Simulation summary

HSE06 gives Cu2K6IBr3 (C2) a lowest optical phonon at the zone centre (negative if imaginary) of 43.89 cm⁻¹.
HSE06 predicts that ordered PbS0.5Se0.5 (I-42d) (remark: without LO-TO splitting) has a highest zone-center phonon of 189 cm-1.
r2SCAN gives Al2PdIr2FeTi2 (P-4m2) (+2% biaxial strain in (001), no Poisson relaxation) a density of states within about 0.2 eV of the Fermi level of 0.451 states/eV per atom, a spin polarisation near the Fermi level of 19.19 %, a largest spin moment on one atom of 1.856 μB, an energy relative to the unstrained cell of 13.48 meV/atom and a mean in-plane stress, positive in tension of 7.362 GPa.
PBEsol gives NbRhIr2 (P4/mmm) (on the lattice of NbRhCo2) a resistivity times mean free path, ρλ (in the basal plane) of 9.176 10⁻¹⁶ Ω m² and a resistivity times mean free path, ρλ (along c) of 9.856 10⁻¹⁶ Ω m².
AM05 predicts that ordered In0.25Al0.75Sb (P3m1) has a volume of 30.8 Å³/atom.
HSE06 gives GaTaP (P4/nmm) (constrained to the TaSiP lattice) a calculated band gap of 0.00 eV.
PBEsol gives TaNbMo2 (Fm-3m) a volume of 16.3 Å³/atom.
SCAN+rVV10 gives GaIr3Y2 (R-3m) a density of states within about 0.2 eV of the Fermi level of 0.564 states/eV per atom.